Calculated properties

vdW-DF-C09 run on Cd2MgS3 (I-4m2), +1.5% uniaxial strain along [001], other dimensions held finished: calculated smallest valence-to-conduction band gap at the same k-point = 1.749 eV
PBEsol run on ZnAg2MgBa (Imm2) finished: DOS near E_F (about ±0.2 eV) = 0.483 states/eV per atom, direction-averaged ω_p = 4.734 eV, ρ × λ (directional average) = 15.64 10⁻¹⁶ Ω m²
HSE06 run on KH2N (Cm) finished: density = 1.611 g/cc, mean NN distance = 1.442 Å, unit-cell parameter a = 6.930 Å, lattice constant b = 4.560 Å, length of lattice vector c = 3.804 Å, β (conventional cell) = 109.1 degrees [experiment: KH2N (P21/m): density 1.59 g/cm³]
HSE06 run on SnAu2Cd (Fm-3m) finished: lowest zone-center optical phonon frequency (negative if imaginary) = 55.01 cm-1